## reaction Ir(C2H4)2(Cp)* → Ir(cyclo[CCHCHCHCH])(C2H4)2* + H* on Ir(211) precovered with 7.7 CO per nm², 1.82 nm² of surface per periodic cell
optB88-vdW//rev-vdW-DF2 results
remark: the same calculation in rev-vdW-DF2 missed its lab check on clean surfaces' barriers; the barrier may be far too high, as the top wasn't joined to the reactant; any barrier to entering the layer is left out; no saddle, as the path falls straight to the products
Ea,app along the proposed path (gas-phase reactant as reference): -0.46 eV